Simulation summary

Within LDA, Fe<sub>2</sub>TlNaS<sub>4</sub> (Cm) (remark: not the ground state; doubtful: the cell and its end members may not have kept one structure) is found to have an energy of mixing ΔE<sub>mix</sub> (reference states: TlFeS<sub>2</sub> and NaFeS<sub>2</sub>, both in space group C2/m) of 23.61 meV per atom.